Calculations on NbCoGe (Pnma) with vdW-DF2 yield a theoretical energy gap of 0.00 eV.
With r²SCAN, we obtain for Y4N2Te3 (C2/m) a cell parameter a of 14.02 angstrom, a cell parameter along the b axis of 4.099 angstrom, a c lattice constant of 10.65 angstrom, a volumetric mass density of 5.370 g cm⁻³, a mean NN distance of 2.461 angstrom and a cell angle beta (conventional cell) of 129.3 deg.
With optB88-vdW, we obtain for HfNb2N (P4/nmm) (remark: doubtful: it includes the strain energy of another functional's geometry) an enthalpy of formation of -0.95 eV/atom.
Calculations on a (010) slab of LaCu2F6 (C2/m) (8.1 Å film) with HSE yield an ionization energy of 5.43 eV.
Calculations on the (110) surface of Co2Pt3 (I4/mmm) (3.8 Å film) with MEAM (force field) yield a surface formation energy of 2.30 J/m².
With r²SCAN, we obtain for a (10-10) slab of Nb4V2C3 (P31m) (9.1 Å film) a surface formation energy of 3.16 J/m².
Calculations on the neutral molybdenum vacancy (next to 6 Mo and 2 W) in ordered W0.625Mo0.375 (Pmm2) (32-atom cell) with BEEF-vdW yield a mean density of states in a window of roughly ±0.4 eV centred on EF of 0.565 states/eV per atom.
Calculations on a (100) slab of TiVC (I-4m2) (6.2 Å film) with GGA-PBEsol yield a surface formation energy of 2.29 J/m².
With r²SCAN, we obtain for a neutral Ir-on-Zn antisite in Mg2Ir5ZnB2 (P4/mbm) (40-atom cell) an average outward relaxation of the first-neighbor shell around the defect of 0.021 angstrom and a largest atomic shift in the host crystal of 0.058 angstrom.
With GGA-PBEsol, we obtain for substitutional silver on the iron site in Ba2FeWO6 (Fm-3m) (1 in 4) a mean density of states in a window of roughly ±0.4 eV centred on EF of 0.262 states/eV per atom, a near-EF spin polarization of -83.62 %, a net μ_spin per cell of 12.84 μ_B and a maximum spin magnetic moment on a single atom of 3.671 μ_B.
Calculations on a neutral Te vacancy (site 1 of 4) in Sn2Ge3SeTe4 (Cm) (30-atom cell, from the pure elements) with optPBE-vdW (remark: doubtful: it includes the strain energy of another functional's geometry) yield a defect formation enthalpy ΔHf of 2.14 eV.
With HSE, we obtain for a (11-20) slab of Bi2SbTe (R-3m) (11.5 Å film) (remark: doubtful) a mean density of states in a window of roughly ±0.2 eV centred on EF of 0.189 states/eV per atom.
Calculations on a (001) slab of CaIn3Bi2 (C2/c) (13.2 Å film) with r²SCAN yield a vacuum work function of 3.99 eV.
Calculations on SrCaRu2O6 (Amm2) with PBEsol+DMFT yield a largest persistent d-electron local moment in the paramagnet of 1.480 μ_B and a max. d-shell μ_inst of 1.954 μ_B.
With r²SCAN, we obtain for a (10-10) film of Zr8NO2 (about 12 Å thick (on the ordered crystal's own axes)) a vacuum work function of 3.09 eV.
Calculations on Zr2TiSe3Te3 (P3m1) with HSE06+D3(BJ) (remark: doubtful) yield a mean density of states in a window of roughly ±0.4 eV centred on EF of 0.190 states/eV per atom.